Relaxed structures from a DFT study of EtSH adsorbed on bare Nb(110)

They can include metastable forms and reference structures, such as a clean host or a free molecule. Learned potentials proposed many of the starting structures, and made any amorphous part.

A slab (C2H6Nb64S), relaxed in r2SCAN+rVV10 with the first 32 atoms held:
73
Lattice="11.4108 0 0 -3.8036 10.7582 0 0 0 28" pbc="T T F"
Nb 0.951 1.345 5
Nb 3.804 1.345 5
Nb 6.656 1.345 5
Nb 9.509 1.345 5
Nb 0 4.034 5
Nb 2.853 4.034 5
Nb 5.705 4.034 5
Nb 8.558 4.034 5
Nb -0.951 6.724 5
Nb 1.902 6.724 5
Nb 4.755 6.724 5
Nb 7.607 6.724 5
Nb -1.902 9.413 5
Nb 0.951 9.413 5
Nb 3.804 9.413 5
Nb 6.656 9.413 5
Nb 0 0 7.329
Nb 2.853 0 7.329
Nb 5.705 0 7.329
Nb 8.558 0 7.329
Nb -0.951 2.689 7.329
Nb 1.902 2.689 7.329
Nb 4.755 2.689 7.329
Nb 7.607 2.689 7.329
Nb -1.902 5.379 7.329
Nb 0.951 5.379 7.329
Nb 3.804 5.379 7.329
Nb 6.656 5.379 7.329
Nb -2.853 8.069 7.329
Nb 0 8.069 7.329
Nb 2.853 8.069 7.329
Nb 5.705 8.069 7.329
Nb 0.952 1.348 9.648
Nb 9.509 1.341 9.647
Nb 0.003 4.034 9.644
Nb -1.912 9.425 9.65
Nb 6.653 9.412 9.646
Nb 3.802 1.345 9.657
Nb 6.66 1.345 9.656
Nb 2.865 4.024 9.665
Nb 5.717 4.027 9.669
Nb 8.569 4.024 9.65
Nb -0.954 6.728 9.66
Nb 1.895 6.725 9.695
Nb 4.759 6.724 9.699
Nb 7.61 6.72 9.659
Nb 0.939 9.42 9.668
Nb 3.793 9.425 9.661
Nb 2.805 0.033 11.902
Nb 5.707 0.014 11.899
Nb 11.396 0.002 11.893
Nb -0.934 2.69 11.894
Nb 1.918 2.691 11.891
Nb 4.755 2.673 11.901
Nb 7.658 2.655 11.902
Nb 6.72 5.339 11.904
Nb -1.883 5.362 11.893
Nb 0.901 5.406 11.872
Nb 5.755 8.044 11.879
Nb -0.067 8.114 11.907
Nb 8.539 8.086 11.893
Nb 4.742 10.756 11.89
Nb 3.873 5.325 11.98
Nb 2.779 8.123 11.974
S 3.265 6.702 13.995
H 1.193 5.805 14.709
H 4.218 7.024 14.916
H 1.037 8.245 15.248
C 1.986 6.311 15.271
H 2.445 5.588 15.948
C 1.484 7.554 15.968
H 2.293 8.076 16.484
H 0.725 7.288 16.706

A slab (C2H6Nb64S), relaxed in r2SCAN+rVV10 with the first 32 atoms held:
73
Lattice="11.4108 0 0 -3.8036 10.7582 0 0 0 28" pbc="T T F"
Nb 0.951 1.345 5
Nb 3.804 1.345 5
Nb 6.656 1.345 5
Nb 9.509 1.345 5
Nb 0 4.034 5
Nb 2.853 4.034 5
Nb 5.705 4.034 5
Nb 8.558 4.034 5
Nb -0.951 6.724 5
Nb 1.902 6.724 5
Nb 4.755 6.724 5
Nb 7.607 6.724 5
Nb -1.902 9.413 5
Nb 0.951 9.413 5
Nb 3.804 9.413 5
Nb 6.656 9.413 5
Nb 0 0 7.329
Nb 2.853 0 7.329
Nb 5.705 0 7.329
Nb 8.558 0 7.329
Nb -0.951 2.689 7.329
Nb 1.902 2.689 7.329
Nb 4.755 2.689 7.329
Nb 7.607 2.689 7.329
Nb -1.902 5.379 7.329
Nb 0.951 5.379 7.329
Nb 3.804 5.379 7.329
Nb 6.656 5.379 7.329
Nb -2.853 8.069 7.329
Nb 0 8.069 7.329
Nb 2.853 8.069 7.329
Nb 5.705 8.069 7.329
Nb 6.658 1.342 9.643
Nb 9.506 1.343 9.648
Nb 0.937 1.351 9.65
Nb 0 4.038 9.646
Nb 5.719 4.028 9.65
Nb 8.562 4.035 9.647
Nb 3.798 1.347 9.66
Nb 2.857 4.033 9.659
Nb -0.965 6.731 9.663
Nb 1.903 6.72 9.698
Nb 4.764 6.716 9.669
Nb 7.608 6.721 9.656
Nb -1.912 9.422 9.669
Nb 0.947 9.419 9.695
Nb 3.817 9.406 9.663
Nb 6.656 9.416 9.657
Nb 2.789 0.049 11.909
Nb 5.662 0.039 11.87
Nb 11.364 0.034 11.903
Nb 1.88 2.702 11.892
Nb 4.777 2.678 11.894
Nb 7.612 2.674 11.894
Nb 10.454 2.702 11.893
Nb 0.991 5.341 11.878
Nb 3.863 5.332 11.903
Nb 6.705 5.344 11.902
Nb -1.905 5.392 11.89
Nb 5.719 8.075 11.901
Nb 8.544 8.062 11.9
Nb 4.757 10.742 11.891
Nb 2.925 8.024 11.978
Nb -0.075 8.12 11.978
S 1.429 8.12 13.998
H 1.323 10.369 14.718
H 1.5 7.108 14.908
C 1.463 9.444 15.289
H 3.609 9.583 15.406
H 0.578 9.291 15.91
C 2.756 9.433 16.07
H 2.893 8.488 16.6
H 2.749 10.236 16.81

A slab (C2H6Nb64S), relaxed in r2SCAN+rVV10 with the first 32 atoms held:
73
Lattice="11.4108 0 0 -3.8036 10.7582 0 0 0 28" pbc="T T F"
Nb 0.951 1.345 5
Nb 3.804 1.345 5
Nb 6.656 1.345 5
Nb 9.509 1.345 5
Nb 0 4.034 5
Nb 2.853 4.034 5
Nb 5.705 4.034 5
Nb 8.558 4.034 5
Nb -0.951 6.724 5
Nb 1.902 6.724 5
Nb 4.755 6.724 5
Nb 7.607 6.724 5
Nb -1.902 9.413 5
Nb 0.951 9.413 5
Nb 3.804 9.413 5
Nb 6.656 9.413 5
Nb 0 0 7.329
Nb 2.853 0 7.329
Nb 5.705 0 7.329
Nb 8.558 0 7.329
Nb -0.951 2.689 7.329
Nb 1.902 2.689 7.329
Nb 4.755 2.689 7.329
Nb 7.607 2.689 7.329
Nb -1.902 5.379 7.329
Nb 0.951 5.379 7.329
Nb 3.804 5.379 7.329
Nb 6.656 5.379 7.329
Nb -2.853 8.069 7.329
Nb 0 8.069 7.329
Nb 2.853 8.069 7.329
Nb 5.705 8.069 7.329
Nb 0.954 1.345 9.647
Nb 9.52 1.335 9.649
Nb -0.964 6.735 9.646
Nb 7.599 6.723 9.648
Nb -1.903 9.418 9.645
Nb 6.656 9.409 9.645
Nb 3.817 1.335 9.664
Nb 6.67 1.337 9.667
Nb -0.007 4.038 9.66
Nb 2.847 4.036 9.699
Nb 5.713 4.038 9.701
Nb 8.556 4.034 9.664
Nb 1.891 6.729 9.668
Nb 4.751 6.734 9.659
Nb 0.95 9.412 9.654
Nb 3.808 9.41 9.656
Nb 7.679 2.643 11.901
Nb -0.929 2.671 11.894
Nb 1.853 2.712 11.88
Nb 0.875 5.425 11.902
Nb 6.698 5.36 11.922
Nb 9.492 5.398 11.887
Nb -0.047 8.104 11.901
Nb 2.849 8.083 11.904
Nb 5.693 8.065 11.886
Nb 8.54 8.07 11.886
Nb 1.906 10.735 11.9
Nb 4.803 10.724 11.902
Nb -3.789 10.756 11.894
Nb -0.935 10.754 11.888
Nb 4.823 2.63 11.965
Nb 3.723 5.433 11.97
S 4.051 3.943 13.964
H 7.01 4.303 14.485
H 6.217 5.905 14.586
H 2.98 3.574 14.723
C 6.389 4.956 15.115
C 5.09 4.298 15.482
H 5.231 3.335 15.974
H 6.974 5.185 16.007
H 4.464 4.943 16.101

A slab (C2H6Nb64S), relaxed in r2SCAN+rVV10 with the first 32 atoms held:
73
Lattice="11.4108 0 0 -3.8036 10.7582 0 0 0 28" pbc="T T F"
Nb 0.951 1.345 5
Nb 3.804 1.345 5
Nb 6.656 1.345 5
Nb 9.509 1.345 5
Nb 0 4.034 5
Nb 2.853 4.034 5
Nb 5.705 4.034 5
Nb 8.558 4.034 5
Nb -0.951 6.724 5
Nb 1.902 6.724 5
Nb 4.755 6.724 5
Nb 7.607 6.724 5
Nb -1.902 9.413 5
Nb 0.951 9.413 5
Nb 3.804 9.413 5
Nb 6.656 9.413 5
Nb 0 0 7.329
Nb 2.853 0 7.329
Nb 5.705 0 7.329
Nb 8.558 0 7.329
Nb -0.951 2.689 7.329
Nb 1.902 2.689 7.329
Nb 4.755 2.689 7.329
Nb 7.607 2.689 7.329
Nb -1.902 5.379 7.329
Nb 0.951 5.379 7.329
Nb 3.804 5.379 7.329
Nb 6.656 5.379 7.329
Nb -2.853 8.069 7.329
Nb 0 8.069 7.329
Nb 2.853 8.069 7.329
Nb 5.705 8.069 7.329
Nb 3.8 1.343 9.647
Nb 6.645 1.356 9.65
Nb 2.852 4.03 9.647
Nb 5.706 4.037 9.647
Nb 1.912 6.713 9.65
Nb 4.757 6.723 9.644
Nb 0.94 1.356 9.662
Nb 9.497 1.351 9.668
Nb 0.003 4.034 9.656
Nb 8.556 4.034 9.656
Nb -0.94 6.717 9.669
Nb 7.619 6.713 9.665
Nb -1.897 9.413 9.699
Nb 0.953 9.41 9.66
Nb 3.8 9.418 9.66
Nb 6.649 9.414 9.695
Nb 5.685 0.017 11.893
Nb 8.489 0.046 11.907
Nb -0.95 2.704 11.899
Nb 1.888 2.687 11.89
Nb 4.739 2.69 11.893
Nb 7.56 2.722 11.902
Nb 1 5.344 11.902
Nb 3.819 5.378 11.894
Nb 6.672 5.379 11.891
Nb 9.509 5.362 11.901
Nb 0.063 8.028 11.904
Nb 2.871 8.05 11.893
Nb 5.654 8.095 11.871
Nb -0.903 10.732 11.88
Nb 11.335 0.053 11.975
Nb -2.784 8.014 11.98
S 7.997 9.382 13.995
H 5.924 8.469 14.682
H -2.469 9.7 14.926
H 9.554 0.148 15.243
C 6.708 8.976 15.257
H 7.164 8.248 15.931
C 6.193 10.209 15.96
H 6.994 10.729 16.49
H 5.427 9.931 16.687

A slab (C2H6Nb64S), relaxed in r2SCAN+rVV10 with the first 32 atoms held:
73
Lattice="11.4108 0 0 -3.8036 10.7582 0 0 0 28" pbc="T T F"
Nb 0.951 1.345 5
Nb 3.804 1.345 5
Nb 6.656 1.345 5
Nb 9.509 1.345 5
Nb 0 4.034 5
Nb 2.853 4.034 5
Nb 5.705 4.034 5
Nb 8.558 4.034 5
Nb -0.951 6.724 5
Nb 1.902 6.724 5
Nb 4.755 6.724 5
Nb 7.607 6.724 5
Nb -1.902 9.413 5
Nb 0.951 9.413 5
Nb 3.804 9.413 5
Nb 6.656 9.413 5
Nb 0 0 7.329
Nb 2.853 0 7.329
Nb 5.705 0 7.329
Nb 8.558 0 7.329
Nb -0.951 2.689 7.329
Nb 1.902 2.689 7.329
Nb 4.755 2.689 7.329
Nb 7.607 2.689 7.329
Nb -1.902 5.379 7.329
Nb 0.951 5.379 7.329
Nb 3.804 5.379 7.329
Nb 6.656 5.379 7.329
Nb -2.853 8.069 7.329
Nb 0 8.069 7.329
Nb 2.853 8.069 7.329
Nb 5.705 8.069 7.329
Nb 9.506 1.343 9.639
Nb 0.949 1.356 9.639
Nb -0.01 4.023 9.623
Nb 2.84 4.018 9.629
Nb -1.908 9.428 9.642
Nb 6.667 9.448 9.597
Nb 3.806 1.348 9.654
Nb 6.656 1.336 9.654
Nb 5.723 4.028 9.686
Nb 8.565 4.022 9.661
Nb -0.957 6.723 9.668
Nb 1.904 6.73 9.697
Nb 4.761 6.716 9.7
Nb 7.61 6.724 9.682
Nb 0.947 9.412 9.682
Nb 3.8 9.402 9.678
Nb -0.012 0.032 11.898
Nb 2.821 0.04 11.902
Nb 8.537 0.006 11.892
Nb 7.659 2.649 11.907
Nb -0.922 2.676 11.898
Nb 1.896 2.679 11.897
Nb 4.789 2.667 11.894
Nb 9.518 5.332 11.905
Nb 0.894 5.386 11.894
Nb -2.845 8.084 11.872
Nb -0.065 8.128 11.892
Nb 5.79 8.227 11.901
Nb 1.873 10.749 11.894
Nb 3.741 5.266 11.964
Nb 6.715 5.347 11.987
Nb 2.85 8.031 12.016
H 2.279 6.294 12.961
S 5.039 6.613 13.551
C 4.928 6.708 15.393
H 3.376 8.21 15.403
H 2.776 6.547 15.517
H 5.13 5.696 15.745
H 5.745 7.365 15.69
C 3.574 7.222 15.828
H 3.547 7.311 16.916

A slab (C2H6Nb64S), relaxed in r2SCAN+rVV10 with the first 32 atoms held:
73
Lattice="11.4108 0 0 -3.8036 10.7582 0 0 0 28" pbc="T T F"
Nb 0.951 1.345 5
Nb 3.804 1.345 5
Nb 6.656 1.345 5
Nb 9.509 1.345 5
Nb 0 4.034 5
Nb 2.853 4.034 5
Nb 5.705 4.034 5
Nb 8.558 4.034 5
Nb -0.951 6.724 5
Nb 1.902 6.724 5
Nb 4.755 6.724 5
Nb 7.607 6.724 5
Nb -1.902 9.413 5
Nb 0.951 9.413 5
Nb 3.804 9.413 5
Nb 6.656 9.413 5
Nb 0 0 7.329
Nb 2.853 0 7.329
Nb 5.705 0 7.329
Nb 8.558 0 7.329
Nb -0.951 2.689 7.329
Nb 1.902 2.689 7.329
Nb 4.755 2.689 7.329
Nb 7.607 2.689 7.329
Nb -1.902 5.379 7.329
Nb 0.951 5.379 7.329
Nb 3.804 5.379 7.329
Nb 6.656 5.379 7.329
Nb -2.853 8.069 7.329
Nb 0 8.069 7.329
Nb 2.853 8.069 7.329
Nb 5.705 8.069 7.329
Nb 6.658 1.346 9.65
Nb 9.501 1.349 9.637
Nb 0.941 1.352 9.643
Nb -0.006 4.041 9.637
Nb 2.833 4.002 9.602
Nb -0.952 6.722 9.649
Nb 6.68 9.443 9.605
Nb 3.803 1.343 9.661
Nb 5.714 4.038 9.674
Nb 8.56 4.033 9.665
Nb 1.909 6.728 9.693
Nb 4.764 6.718 9.682
Nb 7.607 6.715 9.675
Nb -1.901 9.415 9.661
Nb 0.946 9.418 9.694
Nb 3.802 9.405 9.694
Nb -0.009 0.035 11.904
Nb 8.549 0.016 11.883
Nb 2.777 0.055 11.903
Nb 1.869 2.689 11.904
Nb 4.779 2.683 11.886
Nb 7.635 2.668 11.895
Nb 10.455 2.694 11.898
Nb 3.718 5.207 11.915
Nb -1.871 5.357 11.896
Nb 0.933 5.383 11.881
Nb -2.837 8.05 11.885
Nb -0.011 8.114 11.938
Nb 5.84 8.207 11.919
Nb 1.855 10.753 11.94
Nb 6.658 5.38 11.975
Nb 2.896 8.039 12.006
H 1.461 9.052 13.006
S 4.771 6.71 13.512
C 4.753 6.684 15.362
H 2.7 6.04 15.546
H 2.909 7.796 15.546
H 5.194 5.725 15.634
H 5.42 7.491 15.666
C 3.344 6.853 15.885
H 3.356 6.855 16.977

A slab (C2H6Nb64S), relaxed in r2SCAN+rVV10 with the first 32 atoms held:
73
Lattice="11.4108 0 0 -3.8036 10.7582 0 0 0 28" pbc="T T F"
Nb 0.951 1.345 5
Nb 3.804 1.345 5
Nb 6.656 1.345 5
Nb 9.509 1.345 5
Nb 0 4.034 5
Nb 2.853 4.034 5
Nb 5.705 4.034 5
Nb 8.558 4.034 5
Nb -0.951 6.724 5
Nb 1.902 6.724 5
Nb 4.755 6.724 5
Nb 7.607 6.724 5
Nb -1.902 9.413 5
Nb 0.951 9.413 5
Nb 3.804 9.413 5
Nb 6.656 9.413 5
Nb 0 0 7.329
Nb 2.853 0 7.329
Nb 5.705 0 7.329
Nb 8.558 0 7.329
Nb -0.951 2.689 7.329
Nb 1.902 2.689 7.329
Nb 4.755 2.689 7.329
Nb 7.607 2.689 7.329
Nb -1.902 5.379 7.329
Nb 0.951 5.379 7.329
Nb 3.804 5.379 7.329
Nb 6.656 5.379 7.329
Nb -2.853 8.069 7.329
Nb 0 8.069 7.329
Nb 2.853 8.069 7.329
Nb 5.705 8.069 7.329
Nb 0.945 1.349 9.637
Nb 9.512 1.348 9.635
Nb 3.787 1.351 9.644
Nb 0 4.033 9.64
Nb 2.827 4.01 9.598
Nb 6.679 9.443 9.611
Nb 6.65 1.343 9.668
Nb 5.709 4.037 9.686
Nb 8.566 4.022 9.665
Nb -0.944 6.721 9.656
Nb 1.911 6.726 9.681
Nb 4.761 6.721 9.695
Nb 7.616 6.709 9.68
Nb -1.903 9.417 9.65
Nb 0.944 9.418 9.678
Nb 3.81 9.403 9.702
Nb 0.007 0.029 11.904
Nb 2.794 0.032 11.913
Nb 5.631 0.018 11.895
Nb -0.936 2.661 11.897
Nb 1.865 2.685 11.906
Nb 4.736 2.694 11.888
Nb 7.645 2.672 11.892
Nb 3.706 5.231 11.915
Nb -1.866 5.326 11.897
Nb 0.948 5.396 11.889
Nb -2.812 8.046 11.887
Nb -0.026 8.103 11.889
Nb 5.857 8.188 11.912
Nb 4.737 10.747 11.937
Nb 6.67 5.357 11.982
Nb 2.904 8.048 12.017
H 3.236 9.807 12.978
S 4.8 6.699 13.521
C 4.736 6.735 15.371
H 2.776 7.633 15.458
H 4.109 8.796 15.527
H 4.425 5.731 15.662
H 5.763 6.905 15.693
C 3.782 7.806 15.848
H 3.731 7.797 16.939

A slab (C2H6Nb64S), relaxed in rev-vdW-DF2 with the first 32 atoms held:
73
Lattice="11.4062 0 0 -3.8021 10.7539 0 0 0 27.9888" pbc="T T F"
Nb 0.951 1.345 4.998
Nb 3.803 1.345 4.998
Nb 6.653 1.345 4.998
Nb 9.505 1.345 4.998
Nb 0 4.032 4.998
Nb 2.852 4.032 4.998
Nb 5.703 4.032 4.998
Nb 8.555 4.032 4.998
Nb -0.951 6.721 4.998
Nb 1.901 6.721 4.998
Nb 4.753 6.721 4.998
Nb 7.604 6.721 4.998
Nb -1.901 9.409 4.998
Nb 0.951 9.409 4.998
Nb 3.803 9.409 4.998
Nb 6.653 9.409 4.998
Nb 0 0 7.326
Nb 2.852 0 7.326
Nb 5.703 0 7.326
Nb 8.555 0 7.326
Nb -0.951 2.688 7.326
Nb 1.901 2.688 7.326
Nb 4.753 2.688 7.326
Nb 7.604 2.688 7.326
Nb -1.901 5.377 7.326
Nb 0.951 5.377 7.326
Nb 3.803 5.377 7.326
Nb 6.653 5.377 7.326
Nb -2.852 8.066 7.326
Nb 0 8.066 7.326
Nb 2.852 8.066 7.326
Nb 5.703 8.066 7.326
Nb 0.952 1.347 9.655
Nb 3.801 1.344 9.664
Nb 6.655 1.345 9.664
Nb 9.504 1.342 9.655
Nb 0.002 4.033 9.651
Nb 2.865 4.023 9.667
Nb 5.71 4.029 9.673
Nb 8.561 4.025 9.658
Nb -0.952 6.725 9.663
Nb 1.897 6.721 9.694
Nb 4.755 6.721 9.699
Nb 7.605 6.718 9.663
Nb -1.907 9.418 9.658
Nb 0.943 9.414 9.671
Nb 3.79 9.421 9.664
Nb 6.652 9.407 9.653
Nb 2.812 0.029 11.907
Nb 5.706 0.007 11.907
Nb 11.397 0 11.898
Nb -0.939 2.691 11.899
Nb 1.916 2.695 11.898
Nb 4.751 2.68 11.909
Nb 7.646 2.66 11.907
Nb 6.704 5.348 11.911
Nb -1.884 5.362 11.9
Nb 0.907 5.402 11.878
Nb 5.748 8.044 11.884
Nb -0.053 8.1 11.913
Nb 8.54 8.079 11.899
Nb 4.74 10.748 11.895
Nb 3.866 5.328 11.989
Nb 2.781 8.116 11.982
S 3.27 6.706 14.016
H 1.189 5.808 14.744
H 4.236 7.035 14.941
C 1.985 6.326 15.307
H 1.027 8.268 15.256
H 2.45 5.607 15.998
C 1.479 7.581 15.989
H 2.292 8.115 16.504
H 0.714 7.322 16.736

A slab (C2H6Nb64S), relaxed in vdW-DF2 with the first 32 atoms held:
73
Lattice="11.7131 0 0 -3.9044 11.0433 0 0 0 28.742" pbc="T T F"
Nb 0.976 1.381 5.133
Nb 3.905 1.381 5.133
Nb 6.832 1.381 5.133
Nb 9.761 1.381 5.133
Nb 0 4.141 5.133
Nb 2.929 4.141 5.133
Nb 5.856 4.141 5.133
Nb 8.785 4.141 5.133
Nb -0.976 6.902 5.133
Nb 1.952 6.902 5.133
Nb 4.881 6.902 5.133
Nb 7.809 6.902 5.133
Nb -1.952 9.662 5.133
Nb 0.976 9.662 5.133
Nb 3.905 9.662 5.133
Nb 6.832 9.662 5.133
Nb 0 0 7.523
Nb 2.929 0 7.523
Nb 5.856 0 7.523
Nb 8.785 0 7.523
Nb -0.976 2.76 7.523
Nb 1.952 2.76 7.523
Nb 4.881 2.76 7.523
Nb 7.809 2.76 7.523
Nb -1.952 5.521 7.523
Nb 0.976 5.521 7.523
Nb 3.905 5.521 7.523
Nb 6.832 5.521 7.523
Nb -2.929 8.283 7.523
Nb 0 8.283 7.523
Nb 2.929 8.283 7.523
Nb 5.856 8.283 7.523
Nb 0.979 1.382 9.912
Nb 3.904 1.381 9.92
Nb 6.833 1.38 9.919
Nb 9.758 1.378 9.911
Nb 0 4.141 9.903
Nb 2.942 4.133 9.924
Nb 5.86 4.14 9.929
Nb 8.79 4.132 9.912
Nb -0.976 6.905 9.916
Nb 7.81 6.899 9.916
Nb -1.956 9.672 9.912
Nb 0.972 9.665 9.928
Nb 3.89 9.671 9.925
Nb 6.834 9.661 9.906
Nb 1.95 6.904 9.953
Nb 4.881 6.899 9.958
Nb 2.888 0.03 12.212
Nb 7.852 2.73 12.212
Nb -0.967 2.765 12.205
Nb 1.971 2.767 12.204
Nb 4.872 2.766 12.215
Nb -1.936 5.506 12.208
Nb 0.918 5.543 12.174
Nb 6.881 5.491 12.215
Nb -0.047 8.315 12.219
Nb 5.918 8.263 12.177
Nb 8.775 8.296 12.206
Nb 1.96 11.039 12.214
Nb 4.863 11.041 12.201
Nb 7.803 11.04 12.204
Nb 3.973 5.467 12.31
Nb 2.852 8.337 12.306
S 3.423 6.908 14.433
H 1.343 6.057 15.294
H 4.425 7.24 15.304
C 2.172 6.536 15.817
H 1.262 8.508 15.88
H 2.659 5.804 16.463
C 1.741 7.799 16.56
H 2.593 8.295 17.031
H 1.025 7.539 17.344

A slab (C2H6Nb64S), relaxed in rev-vdW-DF2 with the first 32 atoms held:
73
Lattice="11.4062 0 0 -3.8021 10.7539 0 0 0 27.9888" pbc="T T F"
Nb 0.951 1.345 4.998
Nb 3.803 1.345 4.998
Nb 6.653 1.345 4.998
Nb 9.505 1.345 4.998
Nb 0 4.032 4.998
Nb 2.852 4.032 4.998
Nb 5.703 4.032 4.998
Nb 8.555 4.032 4.998
Nb -0.951 6.721 4.998
Nb 1.901 6.721 4.998
Nb 4.753 6.721 4.998
Nb 7.604 6.721 4.998
Nb -1.901 9.409 4.998
Nb 0.951 9.409 4.998
Nb 3.803 9.409 4.998
Nb 6.653 9.409 4.998
Nb 0 0 7.326
Nb 2.852 0 7.326
Nb 5.703 0 7.326
Nb 8.555 0 7.326
Nb -0.951 2.688 7.326
Nb 1.901 2.688 7.326
Nb 4.753 2.688 7.326
Nb 7.604 2.688 7.326
Nb -1.901 5.377 7.326
Nb 0.951 5.377 7.326
Nb 3.803 5.377 7.326
Nb 6.653 5.377 7.326
Nb -2.852 8.066 7.326
Nb 0 8.066 7.326
Nb 2.852 8.066 7.326
Nb 5.703 8.066 7.326
Nb 9.496 1.349 9.646
Nb -0.007 4.04 9.646
Nb 2.832 4.001 9.607
Nb 6.676 9.438 9.61
Nb 0.942 1.35 9.651
Nb 3.804 1.34 9.665
Nb 6.654 1.347 9.655
Nb 5.709 4.037 9.679
Nb 8.553 4.035 9.672
Nb -0.953 6.72 9.654
Nb 1.91 6.725 9.694
Nb 4.762 6.715 9.684
Nb 7.603 6.714 9.68
Nb -1.897 9.41 9.665
Nb 0.95 9.411 9.698
Nb 3.801 9.4 9.696
Nb -0.008 0.03 11.907
Nb 2.788 0.046 11.908
Nb 8.543 0.013 11.891
Nb 1.871 2.687 11.908
Nb 4.773 2.679 11.893
Nb 7.624 2.675 11.901
Nb 10.452 2.692 11.899
Nb 3.718 5.211 11.917
Nb -1.88 5.363 11.901
Nb 0.935 5.385 11.889
Nb -2.836 8.05 11.892
Nb -0.008 8.107 11.943
Nb 5.831 8.199 11.922
Nb 1.86 10.748 11.945
Nb 6.652 5.379 11.982
Nb 2.9 8.033 12.007
H 1.471 9.041 13.02
S 4.758 6.712 13.53
C 4.723 6.715 15.393
H 2.766 5.794 15.57
H 2.736 7.575 15.552
H 5.297 5.827 15.69
H 5.273 7.62 15.685
C 3.297 6.696 15.906
H 3.3 6.71 17.006

A slab (C2H6Nb64S), relaxed in vdW-DF2 with the first 32 atoms held:
73
Lattice="11.7131 0 0 -3.9044 11.0433 0 0 0 28.742" pbc="T T F"
Nb 0.976 1.381 5.133
Nb 3.905 1.381 5.133
Nb 6.832 1.381 5.133
Nb 9.761 1.381 5.133
Nb 0 4.141 5.133
Nb 2.929 4.141 5.133
Nb 5.856 4.141 5.133
Nb 8.785 4.141 5.133
Nb -0.976 6.902 5.133
Nb 1.952 6.902 5.133
Nb 4.881 6.902 5.133
Nb 7.809 6.902 5.133
Nb -1.952 9.662 5.133
Nb 0.976 9.662 5.133
Nb 3.905 9.662 5.133
Nb 6.832 9.662 5.133
Nb 0 0 7.523
Nb 2.929 0 7.523
Nb 5.856 0 7.523
Nb 8.785 0 7.523
Nb -0.976 2.76 7.523
Nb 1.952 2.76 7.523
Nb 4.881 2.76 7.523
Nb 7.809 2.76 7.523
Nb -1.952 5.521 7.523
Nb 0.976 5.521 7.523
Nb 3.905 5.521 7.523
Nb 6.832 5.521 7.523
Nb -2.929 8.283 7.523
Nb 0 8.283 7.523
Nb 2.929 8.283 7.523
Nb 5.856 8.283 7.523
Nb 0.967 1.387 9.908
Nb 3.906 1.376 9.92
Nb 6.832 1.383 9.912
Nb 9.752 1.386 9.9
Nb -0.008 4.148 9.899
Nb 2.909 4.11 9.864
Nb 5.861 4.146 9.935
Nb 8.781 4.144 9.923
Nb -0.978 6.902 9.911
Nb 4.89 6.896 9.945
Nb 7.805 6.897 9.936
Nb -1.948 9.663 9.92
Nb 6.855 9.691 9.867
Nb 1.964 6.905 9.95
Nb 0.976 9.664 9.951
Nb 3.906 9.651 9.951
Nb 2.861 0.049 12.207
Nb 8.777 0.014 12.192
Nb 11.696 0.024 12.213
Nb 4.899 2.746 12.198
Nb 1.925 2.771 12.213
Nb 7.822 2.754 12.206
Nb 10.73 2.767 12.201
Nb 3.819 5.354 12.24
Nb -1.939 5.513 12.206
Nb 0.961 5.526 12.19
Nb -2.907 8.271 12.197
Nb 5.986 8.419 12.243
Nb 6.853 5.509 12.277
Nb 0.003 8.327 12.255
Nb 2.963 8.261 12.307
Nb 1.912 11.027 12.257
H 1.521 9.278 13.336
S 4.879 6.901 13.909
C 4.879 6.895 15.812
H 2.915 7.802 16.045
H 2.897 6.031 16.052
H 5.429 5.995 16.088
H 5.454 7.776 16.093
C 3.458 6.912 16.372
H 3.497 6.916 17.464
